Simulation summary

formula  space group  system  functional  remark  result
TiOs2Pb  Fm-3m, cubic  -  rSCAN  -  electronic density of states near the Fermi level (within about 0.2 eV) 0.261 states/eV per atom; ⟨v_F⟩ 1.623 10⁵ m/s
Hf5BN4  I4/m, tetragonal  -  vdW-DF3-opt1  -  electronic density of states near the Fermi level (within about 0.2 eV) 0.256 states/eV per atom
RuCu5  Cmmm  -  DFT-LDA  -  electronic density of states near the Fermi level (within about 0.2 eV) 0.828 states/eV per atom
Y3TiO  Pm-3m, cubic  -  HSE06 hybrid DFT  -  electronic density of states near the Fermi level (within about 0.2 eV) 0.651 states/eV per atom; spin polarisation near the Fermi level -35.61 %; max. atomic spin moment m_s 2.007 μ_B
Ti3Se4Te2  P3m1, trigonal  -  optB88-vdW  -  electronic density of states near the Fermi level (within about 0.2 eV) 0.420 states/eV per atom
Y3IrNi2  P4/mmm  -  HSE06 hybrid DFT  doubtful  electronic density of states near the Fermi level (within about 0.2 eV) 0.452 states/eV per atom
Ag2PS4  I-42m, tetragonal  -  DFT (PBEsol)  -  electronic density of states near the Fermi level (within about 0.2 eV) 0.526 states/eV per atom; Voigt–Reuss–Hill shear modulus 5.94 GPa; E_Hill 16.97 GPa; second-order elastic constant C11 55.14 GPa; second-order elastic constant C12 43.24 GPa; second-order elastic constant C13 38.31 GPa
Zr3Nb3Ir2  Pmm2, orthorhombic  in the Ti3Nb3Ir2 lattice  r2SCAN meta-GGA  -  electronic density of states near the Fermi level (within about 0.2 eV) 0.706 states/eV per atom